At the HSE03 level, ScPdCuGe₂ (space group I-4m2, No. 119) shows a theoretical band gap of 0.0 eV. According to TM, Ga3SbN2 (space group Cmc21) has a theoretical band gap of 0.8 eV.